PET-OMAD-S (machine-learned potential) predicts that PbHgSn$_2$Se$_4$ (Cccm) has a ΔH$_f$ of -0.38 eV per atom. DFT-LDA predicts that a neutral H interstitial defect in Y$_5$SbBi$_4$ (Immm) (30 atoms/cell) has a N(E) within ~0.4 eV of E$_F$ of 0.211 states/eV per atom. HSE gives a (11$\bar{2}$0)-oriented GdZnPO surface (R$\bar{3}$m) (9.7 Å thin film) an E$_{vac}$ − E$_{VBM}$ of 4.35 eV. r²SCAN gives a neutral Mo vacancy (next to 4 S and 2 Se) in TiMo3S7Se (Pm) (24-atom cell, from the pure elements) (remark: doubtful: it includes the strain energy of another functional's geometry) a formation enthalpy of 5.84 eV. GGA-PBEsol predicts that a (110) thin film of In$_2$Te (thickness ~12 Å, Ag replacing the outermost In atoms) has a mean nearest-neighbor separation of 2.884 Å, an out-of-plane distance between the outermost atoms of 11.63 Å and a separation between a replacement atom and the closest atom in the rest of the thin film of 2.768 Å. GGA-PBEsol gives a neutral vacant La site (next to 8 La and 4 Sn) in La$_6$SnGe (P4/mmm) (32-atom cell, chemical potentials of the pure elements) a formation enthalpy of 1.51 eV. r²SCAN gives Se at the P position in In$_3$N$_2$P (Cc) (on 1 of 6 sublattice sites) a ΔE$_{sub}$ of -0.31 eV. r²SCAN predicts that Ta$_3$GaN (Cmcm) has a volume of 14.3 Å3/atom. HISS predicts that a (110)-oriented Rh$_2$AgZn$_3$ surface (P4/mmm) (8.6 Å thin film) has a calculated band-gap energy of 0.00 eV. HSE gives Bi at the Sn position in SnGaF$_5$ (C2/c) (16.7% Bi doping) a calculated largest E$_g$ near the Fermi energy of 4.303 eV and a calculated occupied-unoccupied gap of 0.000 eV. GGA-PBEsol gives YGe (Pnma) a volume of 22.0 Å3/atom. GGA-PBEsol predicts that a (001)-oriented NiVO$_4$ surface (C2/m) (6.0 Å thin film) has an E$_{surf}$ of 0.50 J/m2. AM05 gives Hg$_4$Mg$_8$TeS$_7$Se$_4$ (P3m1) an electron band mass of 0.12 m0. rev-vdW-DF2 predicts that a (100)-oriented SrCa$_5$Zn$_6$ surface (Cmmm) (7.8 Å thin film) (remark: doubtful: it includes the strain energy of another functional's geometry) has an E$_{surf}$ of 0.77 J/m2. r²SCAN+rVV10 predicts that a (110)-oriented HfMnIr$_2$ surface (Fm$\bar{3}$m) (6.7 Å thin film) has a N(E) within ~0.2 eV of E$_F$ of 0.623 states/eV per atom, a DOS spin polarization near E$_F$ of 16.00 % and a maximum site-projected spin moment of 4.269 μB. r²SCAN gives YScPt$_2$ (Fm$\bar{3}$m) a cell parameter a of 6.779 Å, a density ρ of 11.17 g/cc, a mean nearest-neighbor separation of 2.936 Å and a separation of the closest pair of atoms of 2.936 Å.